Calculated properties

## SrAg<sub>2</sub>Sn<sub>3</sub> (space group P6/mmm, No. 191)
HSEsol results
bulk modulus: 59 GPa

## GaPSSe<sub>3</sub> (space group P1, No. 1)
DFT-HSE06 results
bulk modulus: 21 GPa

## Ru2RhNi (space group P2/m)
SevenNet-l3i5 (machine-learned potential) results
bulk modulus: 252 GPa

## Cd<sub>3</sub>In<sub>2</sub>O<sub>6</sub> (space group R3m, No. 160)
DFT-PBEsol results
bulk modulus: 126 GPa

## Sr<sub>2</sub>AuO<sub>2</sub>I (space group R-3m, No. 166)
vdW-DF2 results
bulk modulus: 44 GPa

## Ti4C2SiSn (space group P-6m2)
DFT-PBEsol results
bulk modulus: 162 GPa

## Ni<sub>2</sub>AgAl<sub>3</sub> (space group Cmmm, No. 65)
DFT-HSE06 results
bulk modulus: 145 GPa

## ZrTaAlC (space group P63mc)
DFT-PBEsol results
bulk modulus: 168 GPa

## Sc<sub>3</sub>CoAu<sub>2</sub> (space group P4/mmm, No. 123)
SevenNet-0 (machine-learned potential) results
bulk modulus: 105 GPa

## ordered Ta<sub>2</sub>Ga<sub>0.5</sub>In<sub>0.5</sub>C (space group P-6m2, No. 187)
DFT-PBEsol results
bulk modulus: 201 GPa

## LaInAl<sub>3</sub> (space group I4mm, No. 107)
DFT-PBEsol results
bulk modulus: 69 GPa

## Na<sub>2</sub>CaMgAs<sub>2</sub> (space group P-4m2, No. 115)
N12 results
bulk modulus: 30 GPa

## AgF<sub>2</sub>H (space group P6<sub>3</sub>/mmc, No. 194)
PET-MAD-S 1.6 (machine-learned potential) results
bulk modulus: 46 GPa

## BaZnGa (space group P-6m2, No. 187)
DFT-PBEsol results
bulk modulus: 38 GPa

## TiTaMnIr (space group F-43m, No. 216)
DFT-PBEsol results
bulk modulus: 249 GPa

## Pt<sub>7</sub>Ag (space group Fm-3m, No. 225)
EAM (force field) results
bulk modulus: 273 GPa

## Sn3Bi2Se6 (space group P-31m)
DFT-PBEsol results
bulk modulus: 41 GPa

## TiVN (space group P4/nmm, No. 129)
DFT-HSE06 results
bulk modulus: 255 GPa

## γ-TiAl (space group P4/mmm)
DFT-r2SCAN results
bulk modulus: 122 GPa
experiment: TiAl (γ, P4/mmm): bulk modulus 110 GPa (298 K)

## PbFCl-type LaSF
DFT-r2SCAN results
bulk modulus: 99 GPa

## NbVP (space group P-62m, No. 189)
DFT-PBEsol results
bulk modulus: 234 GPa

## Nb<sub>2</sub>WC<sub>2</sub> (space group R3m, No. 160)
PET-OMat-S (machine-learned potential) results
bulk modulus: 262 GPa

## γ-MgAgSb
DFT-PBEsol results
bulk modulus: 67 GPa

## Sn<sub>2</sub>HfSiO<sub>8</sub> (space group Cmm2, No. 35)
DFT-PBEsol results
bulk modulus: 219 GPa

## La<sub>2</sub>MnZnN (space group P4/mmm, No. 123)
PET-OMat-S (machine-learned potential) results
bulk modulus: 79 GPa

## RbTaSI<sub>2</sub>Cl<sub>2</sub> (space group C2, No. 5)
DFT-PBEsol results
bulk modulus: 8 GPa

## MgPtPdGa (space group Pmmm)
MACE-MPA-0 (machine-learned potential) results
bulk modulus: 132 GPa

## Ba<sub>2</sub>Pd<sub>3</sub> (space group Immm, No. 71)
DFT-r2SCAN results
bulk modulus: 58 GPa

## B<sub>3</sub>AlPSb<sub>3</sub> (space group R3m, No. 160)
MACE-MPA-0 (machine-learned potential) results
bulk modulus: 96 GPa

## MgGeO<sub>3</sub> ilmenite
DFT-r2SCAN results
bulk modulus: 191 GPa
experiment: bulk modulus 187 GPa (ilmenite, powder, isothermal, K' assumed 4, cubic anvil press XRD)

## ZrCuGe (space group P63/mmc)
DFT-PBEsol results
bulk modulus: 143 GPa

## Ti<sub>3</sub>Ir<sub>2</sub>NiAl<sub>3</sub> (space group P-62m, No. 189)
MACE-MPA-0 (machine-learned potential) results
bulk modulus: 147 GPa